Computed values

[r²SCAN+rVV10] MgAl2O4(001) (spinel type) covered by V(110): spacing = 1.88 Å
[r²SCAN+rVV10 with HSE06 band edges] F-43m ZnSe(100) on Ibam SiS2(010): valence offset (film less substrate) = 1.91 eV, conduction offset (film less substrate) = 0.371 eV
[r²SCAN+rVV10 with HSE06 band edges] MgCl2(0001) (P-3m1)/RbPrSe2(10-14) (R-3m) interface (remark: 4f levels left out): valence offset (film less substrate) = -4.19 eV, conduction offset (film less substrate) = 0.299 eV
[r²SCAN+rVV10 with HSE06 band edges] SrF2(110) (Fm-3m)/AlGaAs2(100) (P-4m2) [zincblende (110)] interface: valence offset (film less substrate) = -6.48 eV, conduction offset (film less substrate) = 0.842 eV
[r²SCAN+rVV10 with HSE06 band edges] ZrS2/PdS2 bilayer: electron barrier from the lower sheet into the upper = -0.950 eV
[r²SCAN+rVV10 with HSE06 band edges] Pm-3m TbHg(111) on R-3m GaGeTe(0001) (remark: this method failed a lab check: a barrier's change between two metals on one substrate; 4f levels left out): electron barrier = 0.882 eV, hole barrier = -0.0780 eV
[r²SCAN with HSE06 band edges] Nb on a GaP(110) substrate (remark: this method failed a lab check: a barrier's change between two contacts on one III–V crystal; this method failed a lab check: a barrier's change between two nitrides or other such compounds on Si or Ge): electron barrier = 1.27 eV, hole barrier = 0.965 eV
[r2SCAN meta-GGA] ZrC on a Cd2SeTe(001) substrate: interface energy = 0.838 J/m²
[r²SCAN+rVV10] Mo(110) (Im-3m)/HfSiO4(110) (I4_1/amd) junction (remark: this method failed a lab check: work of separation): work of separation = 1.68 J/m²
[r²SCAN+rVV10 with HSE06 band edges] I4/mmm In(110) on Pnma Bi2S3(100) (remark: this method failed a lab check: a barrier's change between two metals on one substrate): electron barrier = -0.270 eV, hole barrier = 1.90 eV
[r2SCAN meta-GGA] Ta on a CdS(0001) substrate: interface energy = -0.320 J/m²
[r²SCAN+rVV10 with HSE06 band edges] R-3c GaF3(01-12) on Pbca HfO2(010): valence offset (film less substrate) = -2.17 eV, conduction offset (film less substrate) = -0.414 eV